* the reaction AlBrCl2* → AlCl2* + Br* on Al-terminated Al3Ti(110): rev-vdW-DF2 Al-Br bond length in the transition state (breaking bond) 3.08 Å, TS imaginary mode frequency with a frozen slab (absolute value) 48 cm⁻¹, net Bader charge on the adsorbate in the activated complex -1.37 e, ZPE correction to Ea,fwd -0.01 eV
* Al(CH3)Br* ⟶ Al(CH3)* + Br* at the Al-terminated (110) facet of γ-phase TiAl: rev-vdW-DF2 Al-Br bond length in the transition state (breaking bond) 3.40 Å, TS imaginary mode frequency with a frozen slab (absolute value) 27 cm⁻¹, net Bader charge on the adsorbate in the activated complex -0.80 e, ZPE correction to Ea,fwd 0.00 eV